First-principles data

At the r2SCAN+rVV10 level, NpB₂O₆ in C2 shows an elastic constant C44 of 54.1 GPa, an elastic constant C55 of 71.6 GPa, an elastic constant C66 of 26.0 GPa, an elastic constant C15 of 20.4 GPa, an elastic constant C25 of 49.4 GPa and an elastic constant C35 of 75.7 GPa.

At the r²SCAN level, RhCoHf₂ in P4/mmm shows an elastic constant C11 of 230 GPa, an elastic constant C12 of 153 GPa, an elastic constant C13 of 122 GPa, an elastic constant C33 of 282 GPa, an elastic constant C44 of 71.9 GPa and an elastic constant C66 of 71.1 GPa.